Simulation summary

* HfOS2Zn (space group Cc, No. 9): PBEsol average electron effective mass 0.67 m_0
* MoN2Zn (space group P63/mmc, No. 194): GLLB-SC average electron effective mass 0.53 m_0
* HfK2Li2Se4 (space group C2/m, No. 12): HSE12 (remark: doubtful) average electron effective mass 0.47 m_0
* NiO3Zr (space group R-3, No. 148): PBEsol average electron effective mass 2.01 m_0
* S6SnTiZr (space group Cm, No. 8): r2SCAN+D3(BJ) average electron effective mass 0.74 m_0
* AlBPSb (space group R3m, No. 160): LAK average electron effective mass 0.33 m_0
* Sn2Bi2STe4 (space group P-3m1): rVV10 (remark: doubtful: the gap is so narrow that the bands may be inverted) average electron effective mass 0.10 m_0
* Ga2SSe2 (space group I41md, No. 109): optB86b-vdW average electron effective mass 0.20 m_0
* Cs6Fr2SeTe3 (space group Fmm2, No. 42): PBEsol average electron effective mass 0.30 m_0
* Al2N3Sc (space group I-4m2, No. 119): r²SCAN average electron effective mass 0.49 m_0
* Sb2Ti4O11 (space group C2/m): r²SCAN average electron effective mass 1.45 m_0
* F6HfSr (space group Fm-3m, No. 225): r²SCAN average electron effective mass 0.66 m_0
* scandium oxyorthosilicate (space group I41/amd, No. 141): PBEsol average electron effective mass 0.75 m_0
* Na2O4RbSb (space group I-42m, No. 121): mTASK average electron effective mass 0.75 m_0
* CdO2Rb2 (space group I4/mmm, No. 139): TM average electron effective mass 0.66 m_0
* CdBiSbTe (space group R3m): HSE06 average electron effective mass 0.21 m_0
* HfO9Pb3Ti2 (space group P4mm, No. 99): PBEsol average electron effective mass 0.80 m_0
* Ba2SnOS3 (space group Immm): PBEsol+U average electron effective mass 0.30 m_0
* Be2SnGeP2As2 (space group C2): HSE03 average electron effective mass 0.33 m_0
* O8Si3Sn (space group Pmmm, No. 47): LDA average electron effective mass 0.38 m_0
* Ba5Se4Te (space group I4/m, No. 87): PBEsol (remark: doubtful) average electron effective mass 0.39 m_0
* CsOSbSr2 (space group P4/mmm, No. 123): HSE06 average electron effective mass 0.14 m_0
* O8PVY2 (space group I-4m2, No. 119): WC average electron effective mass 1.69 m_0
* S5SeSn3 (space group P31m, No. 157): HSE06+D3(BJ) average electron effective mass 0.36 m_0
* Ga2La2Se3Te (space group Pm, No. 6): r²SCAN average electron effective mass 0.50 m_0
* K2AgSbO4 (space group I-4): r2SCAN+D3(BJ) average electron effective mass 0.41 m_0
* InGa2Al3Se3S3 (space group P31m): rVV10 average electron effective mass 0.17 m_0
* BCs2KP2 (space group I4/mmm, No. 139): r²SCAN average electron effective mass 0.87 m_0
* BiNbRu (space group F-43m, No. 216): r²SCAN average electron effective mass 0.32 m_0
* AsBi2Ca4SbZn2 (space group Cm, No. 8): optB88-vdW (remark: doubtful: the gap is so narrow that the bands may be inverted) average electron effective mass 0.32 m_0
* CsNbO3 (space group R3m): r²SCAN average electron effective mass 1.66 m_0
* Cs2PdS2 (space group Immm, No. 71): PBEsol (remark: doubtful) average electron effective mass 1.11 m_0